We ran r2SCAN+rVV10 on ferroelectric orthorhombic (Pca2_1) ZrO2 with 1.56% uncompensated oxygen vacancies (per O site) ((111) film at +2% biaxial strain, Zr32O63 cell, single domain, axis 1 the long one and 3 along the polarization as counted from fluorite) (remark: not checked against measurements) and found that its clamped-film piezoelectric coefficient d33,f along the film normal is -0.95 pm/V.

When the reaction Rh(hfac)(CO)2(g) + 7 H2O(g) → Rh(s) + CF3CHO(g) + 5 CO2(g) + 11/2 H2(g) + 3 HF(g) (hfac: hexafluoroacetylacetonate) is calculated with ωB97M(2) with measured sublimation enthalpies (remark: the same calculation in ωB97M-V missed its lab check), the reaction enthalpy ΔH at T = 298 K is 0.18 eV.

When the reaction O-H* + Ru(PhEt)(Et-chd) → O-Ru(PhEt)(Et-chd·H)* (Ru(PhEt)(Et-chd) = (1-ethyl-1,4-cyclohexadiene)(ethylbenzene)ruthenium) at a full inhibitor layer of bis(dimethylamino)dimethylsilane (bound by SiMe2(NMe2)2 + H* → SiC4H12N* + C2H7N; 2.1 per nm²), less one molecule per cell, on amorphous SiO2 film surface with an areal OH density of 4.1/nm² (1.45 nm² cell, gas at 10 Pa) is calculated with transition-state theory on optB88-vdW//r2SCAN+rVV10 (remark: not checked against measurements; a spectator ligand has slipped on or left its metal; one patch of a glass that a learned potential made; the reference layer relaxed to a lower form; the slab has a lower form; with estimated vibrations), the Arrhenius activation energy of the surface reaction starting from the adsorbed state at 250 °C is 1.80 eV, the base-10 logarithm of the unimolecular rate constant from the adsorbed state in s⁻¹ at 250 °C is -4.3, the log10 kr (reverse reaction, kr in s⁻¹) at 250 °C is 6.3 and the log10 of the gross forward rate per site in s⁻¹ at 250 °C, not corrected for the reverse reaction is -6.7.

We ran PBEsol + Boltzmann transport with a constant mean free path on L12 PdCu3 (r2SCAN structure) (remark: the same calculation in r2SCAN missed its lab check) and found that its apparent charge-carrier density from the modulus of the mean Hall constant at 295 K is 19.2 ×10²² cm⁻³ and its 295 K Hall mobility per nm of MFP is 0.399 cm²/Vs.

When the gas-phase reaction CoCp(CO)2 + Si(NH2)4 → Co(NHSi(NH2)3)(CO)2 + CpH (second reactant: a molecular model of an amino group; surface modeled: silicon nitride) is calculated with PBE0-D3(BJ)//ωB97X-D3(BJ) (remark: not checked against measurements; another of the model's groups binds in the highest saddle, which may lie too low), the enthalpy barrier at 298 K with respect to the free reactants on the triplet potential energy surface is 117.7 kJ/mol.

When gaseous SnCl(NMe2)2⁻ (singlet, anion of: chlorobis(dimethylamido)tin) is calculated with ωB97X-D3(BJ), the Hirshfeld partial charge on tin is 0.20 e, the Hirshfeld partial charge on chlorine is -0.40 e and the sum of Hirshfeld atomic charges within each NMe2 ligand is -0.41 e.

We ran transition-state theory on rev-vdW-DF2//r2SCAN+rVV10 on the reaction N-H* + MoO2Cl2 → N-MoO2Cl* + HCl at a full inhibitor layer of 2,2,6,6-tetramethyl-3,5-heptanedione (enol) (bound by Hthd + NH2* → C11H19O2* + NH3; 1.7 per nm²), less one molecule per cell, on amorphous Si3N4 with 4.3 NH2 and 4.3 NH per nm² (1.16 nm² cell, gas at 10 Pa) (remark: not checked against measurements; its edge-sharing tetrahedra may be unusually reactive; one patch of a glass that a learned potential made; the reference layer relaxed to a lower form; the slab has a lower form; with estimated vibrations) and found that its Arrhenius activation energy of the surface reaction starting from the adsorbed state at 400 °C is 1.01 eV, its base-10 logarithm of the unimolecular rate constant from the adsorbed state in s⁻¹ at 400 °C is 5.6, its log10 kr (reverse reaction, kr in s⁻¹) at 400 °C is 10.3, its Ea,des of the gaseous product at 400 °C (Arrhenius) is 0.37 eV, its log10 of the desorption rate constant of the gaseous product in s⁻¹ at 400 °C is 12.3 and its log10 of the reactive uptake coefficient at 400 °C is -4.7.

We ran PBEsol on r2SCAN geometries on Ag_Ru substitutional defect in amorphous Ru50Ta50 (mean over sites) (remark: not checked against measurements; a learned potential made the glass; only 1 site gave a value; sites were chosen for an easy hop of the host's atom) and found that its Eb(solute–V_Ru), neighbouring pair, positive for attraction is 0.19 eV and its migration barrier into a neighboring Ru vacancy is 0.65 eV.

When the reaction cyclo[CH2CH2CH2CH2CH]* → cyclo[CH2CH2CH2CHCH]* + H* on Si-terminated C49-TiSi2(021) (axes a < c < b) is calculated with optB88-vdW//rev-vdW-DF2 (remark: the same calculation in rev-vdW-DF2 missed its lab check; the barrier may be too low, as DFT didn't follow the whole path), the Ea from the adsorbed reactant is 1.49 eV.

We ran hybrid DFT (HSE06) on As on Si's site next to interstitial F in 4H-SiC in P63mc (in its lowest form at each charge) (remark: not checked against measurements) and found that its defect relaxation volume for q = 0 is 10.3 Å3, its slope of the defect formation energy versus biaxial strain in the (001) plane (tensile positive) for charge state 0 is -259 meV/%, its dE_f/dε for uniaxial stress ∥ [100] (ε > 0 in tension, q = 0, min. over orientations) is -106 meV/% and its highest slope of formation energy vs. tensile strain among defect orientations, uniaxial stress along [100], charge 0 is -94 meV/%.

When gaseous MgClI (name: chloroiodomagnesium) is calculated with ωB97M-V//ωB97X-D3(BJ), the Mg 3s character of the added electron's orbital in the geometry-optimised anion is 61 %, the I 5p character of the added electron's orbital in the geometry-optimised anion is 10 %, the Cl 3p character of the added electron's orbital in the geometry-optimised anion is 6 %, the proportion of the added electron's orbital lying outside the occupied shells of the free atoms at the optimized anion geometry is 20 % and the root-mean-square radius of the excess electron's orbital at the optimized anion geometry is 2.4 Å.

When the gas-phase dissociation W(NtBu)2 → W(NtBu) + NtBu is calculated with r2SCAN-D4//ωB97X-D3(BJ) (remark: not checked against measurements), the BDE at 0 K is 5.52 eV.